Computed values

lanarkite-type dilead molybdate by LAK → mean electron effective mass 1.11 m_e
rhombohedral ZnMgO2 (space group R-3m, rhombohedral), under biaxial strain of +2% in the (0001) plane by DFT-PBE → strain normal to the (0001) plane -1.141 %
hexagonal ZrSiC2 (space group P63mc, hexagonal) by PBE+SOC → formation energy 0.0 eV/atom
monoclinic Sn4SSeTe2 (space group Pm, monoclinic) by rev-vdW-DF2 → mean distance from the Sn site to its 3 nearest neighbours 2.878 Å
CuGaCl4 (space group P2/m) by r2SCAN+D3(BJ) → theoretical smallest direct gap 1.037 eV
orthorhombic In2YN3 (space group Immm, orthorhombic) by GW (G0W0@PBEsol) → theoretical smallest direct gap 0.911 eV
hexagonal Au2Sr (space group P6/mmm, hexagonal), under biaxial strain of -1.5% in the (0001) plane by PBE+D3(BJ) → theoretical band gap 0.0 eV
trigonal Al4SeS3 (space group P3m1, trigonal) by PBE+D3(BJ) → mean electron effective mass 0.51 m_e
BaGa2Al2 (space group Imm2) by DFT-PBE → formation energy -0.4 eV/atom
monoclinic NbTaP2 (space group Pc, monoclinic) by DFT-PBEsol → volume 16 Å³/atom
tetragonal Ti3HfO8 (space group P-42m, tetragonal) by DFT-PBEsol → lowest optical phonon at the zone centre (negative if imaginary) -139.4 cm⁻¹, mean electronic relative permittivity 7.175, long-wavelength refractive index (mean over directions) 2.679, birefringence (extraordinary less ordinary index) -0.316
tetragonal YLaMgO4 (space group I4mm, tetragonal) by DFT-PBE (remark: doubtful) → hole mass (harmonic mean over directions) 1.605 m_e
orthorhombic NbW2MoC4 (space group Pmm2, orthorhombic), at 5 GPa by DFT-PBEsol → volume 10 Å³/atom
tetragonal ZnSn2MgO4 (space group P4mm, tetragonal) by DFT (LDA) → mean electron effective mass 0.50 m_e
cubic Sn3Si5 (space group P-43m, cubic) by DFT-r2SCAN → theoretical band gap 0.7 eV
rhombohedral Cr3Mo3Ge2 (space group R32, rhombohedral) by PET-OMat-S (machine-learned potential) → shear modulus (Hill average) 105.3 GPa, Young's modulus (Hill average) 275.3 GPa, elastic constant C11 372.2 GPa, elastic constant C12 169.8 GPa, elastic constant C13 169.1 GPa, elastic constant C33 378.8 GPa
tetragonal Ti2HfSr3O9 (space group P4/mmm, tetragonal), under biaxial strain of -1.6% in the (110) plane by DFT-PBEsol → volume 12 Å³/atom
orthorhombic Sn5CdSe6 (space group Cmm2, orthorhombic) by rVV10 (remark: doubtful: it includes the strain energy of another functional's geometry) → formation energy -0.3 eV/atom
monoclinic Ti7C2N5 (space group C2/m, monoclinic), C2/m configuration, 48% heteroatomic pairs by GFN1-xTB (tight binding) → volume 9 Å³/atom
monoclinic Ga3Sb3Se4Te5 (space group Cm, monoclinic) by PBE+D3(BJ) → volume 27 Å³/atom
tetragonal rutile tin dioxide, under biaxial strain of +1.5% in the (001) plane by PET-MAD-S 1.6 (machine-learned potential) → energy relative to the unstrained cell 5.175 meV/atom, mean in-plane stress, positive in tension 4.456 GPa
hexagonal ZnSiN2 (zinc silicon nitride) (space group P-6m2, hexagonal) by r2SCAN+D3(BJ)-ATM → density of states within about 0.2 eV of the Fermi level 0.259 states/eV per atom, mean Fermi velocity 5.312 10⁵ m/s
rhombohedral Ta2LiNaO6 (space group R32, rhombohedral), uniaxially strained by +3% along [1-100] by PET-OMat-S (machine-learned potential) → energy relative to the unstrained cell 6.745 meV/atom, uniaxial stress, positive in tension 6.139 GPa
tetragonal AlBiLa2O6 (space group P4/mmm, tetragonal) by DFT-PBE (remark: doubtful) → density of states within about 0.2 eV of the Fermi level 0.312 states/eV per atom
InGaAl2Se6 (space group Pm), +4.5% shear strain between [001] and [010] by DFT-PBEsol → mean distance to the nearest neighbour 2.398 Å, shortest distance from Se to its first shell of neighbours 2.327 Å, longest distance from Se to its first shell of neighbours 2.628 Å
trigonal Zn4SSeTe2 (space group P3m1, trigonal) by DFT (LDA) (remark: doubtful: it includes the strain energy of another functional's geometry) → formation energy -0.5 eV/atom
GaSb (gallium antimonide), uniaxially strained by +1.6% along [001] by DFT-r2SCAN → energy relative to the unstrained cell 1.473 meV/atom, uniaxial stress, positive in tension 1.034 GPa
orthorhombic InBPSb (space group Pmm2, orthorhombic) by DFT-PBEsol → density of states within about 0.2 eV of the Fermi level 0.445 states/eV per atom, mean Fermi velocity 6.730 10⁵ m/s
orthorhombic Mo2NbTi (space group Imm2, orthorhombic), under biaxial strain of -0.75% in the (001) plane by SevenNet-0 (machine-learned potential) → volume 16 Å³/atom
AuCu2Sn3 (space group Cm), -0.75% biaxial strain in the (001) plane by DFT-r2SCAN → lattice constant a 12.60 Å, lattice constant b 4.203 Å, lattice constant c 9.051 Å, density 9.428 g/cm³, mean distance to the nearest neighbour 2.608 Å, shortest distance from Cu to its first shell of neighbours 2.492 Å
Sn2GeCdO4, 2D form, lattice parameters set to Sn2GeZnO4 values by revPBE (remark: doubtful) → ionization energy 4.3 eV
orthorhombic Nb2TiHfN4 (space group Pmm2, orthorhombic) by PET-MAD-S 1.6 (machine-learned potential) → bulk modulus 235 GPa